Simulation summary

r2SCAN+D3(BJ) run on C6H16Ga2Cl4N2 (#2), in the unit cell of C6H16Al2Cl4N2 finished: electron effective mass m* = 1.66 m0
r²SCAN run on I1 Pb1 Sb1 Se2 (#12), at p = 6 GPa finished: electron effective mass m* = 0.25 m0